First-principles data

CaYScHfO6 in Pc was studied in HSE06, where its calculated minimum vertical gap between the valence and conduction bands equals 6.35 eV, its calculated Eg^SOC equals 6.32 eV, its calculated density equals 5.97 g/cc and its energy above the convex hull of competing phases equals 19 meV/atom.
Within r2SCAN, Ba5HgTa24O66 in P321 is found to have an atomic volume of 13.4 Å3/atom.
BaSrCuGaO3Se in P4/nmm was studied in r2SCAN+rVV10, where its ΔEf equals -2.20 eV atom⁻¹.
Within r2SCAN, BaRuO3 in #150 is found to have a calculated density of 6.50 g/cc, an energy above the convex hull of competing phases of 18 meV/atom and a cohesive energy (E_coh) of 5.40 eV atom⁻¹.
Within r2SCAN+rVV10, the (1 0 0) CsGeBr3 surface in #36 (remark: about 0.9 eV less on a face of like energy) is found to have a depth of the conduction band minimum below the vacuum level in semilocal DFT of 3.74 eV and a semi-local DFT ionization potential (IP) of 4.83 eV.
Within r2SCAN+rVV10, the (110) surface of Pt8Cu7In3 in Cmmm is found to have a work function of 4.49 eV.
LaAcCoAlO6 in P21/m (no spin) was studied in r2SCAN, where its ΔEf equals -3.07 eV atom⁻¹.
Within HSE06, CdRh2Se4 in #227 is found to have a calculated energy gap of 1.30 eV.
Within r2SCAN+rVV10, orthorhombic SiSe2 in #72 is found to have a bulk elastic modulus of 15 GPa.
the (1 1 0) MgCdZnF6 surface in #102 was studied in r2SCAN, where its E_surf equals 0.62 J/m².
Within r2SCAN, PbMg2ZrO6 in #148 is found to have an atomic volume of 11.9 Å3/atom.
Within r2SCAN, NaBaB3O6 in #20 is found to have a calculated density of 3.29 g/cc, an energy above the convex hull of competing phases of 48 meV/atom and a cohesive energy (E_coh) of 6.21 eV atom⁻¹.
Within r2SCAN, RhZr2Te6 in #164 is found to have a calculated density of 6.53 g/cc, an energy above the convex hull of competing phases of 29 meV/atom, a cohesive energy (E_coh) of 4.22 eV atom⁻¹ and a total density of states (TDOS) at EF of 0.39 per eV per atom.
Within r2SCAN+rVV10, ZrSnTe in P4/nmm is found to have an atomic volume of 24.2 Å3/atom.
Ba4Mg2Cd2SbAs3F4 in #35 was studied in r2SCAN, where its calculated density equals 5.38 g/cc and its cohesive energy (E_coh) equals 3.95 eV atom⁻¹.
Zr3Ge4SbTe in Amm2 was studied in r2SCAN, where its atomic volume equals 21.0 Å3/atom.
HfTaV2Re2 in #44 was studied in r2SCAN, where its shear modulus equals 101 GPa and its E-modulus equals 266 GPa.
Rb12K12AgO6Cl11 in #5 was studied in r2SCAN+rVV10, where its shear modulus equals 6 GPa and its E-modulus equals 17 GPa.
Within r2SCAN+rVV10, PaTe2 in #164 is found to have a calculated density of 7.19 g/cc and a cohesive energy (E_coh) of 4.90 eV atom⁻¹.
Sr8Co15MoO32 in #6 was studied in r2SCAN+U (remark: the magnetic order is undecided), where its total magnetic moment per atom equals 0.00 μB/atom.
the (1 0 0) Tl6Cd2Br3Cl7 surface in #6 was studied in r2SCAN+rVV10, where its E_surf equals 0.26 J/m².
Mg3AsI3 in #164 was studied in r2SCAN, where its calculated density equals 4.04 g/cc, its energy above the convex hull of competing phases equals 15 meV/atom and its cohesive energy (E_coh) equals 2.73 eV atom⁻¹.
RbLa2Ti2TaO10 in #14 was studied in r2SCAN, where its atomic volume equals 14.4 Å3/atom.
As measured, Cd0.8Zn0.2Te (alloy, F-43m) has an optical gap of 1.57 eV (300 K, transmission cut-on energy, optical transmission). Within r2SCAN+rVV10, ordered Cd0.8Zn0.2Te in #82 is found to have a calculated minimum vertical gap between the valence and conduction bands of 1.28 eV.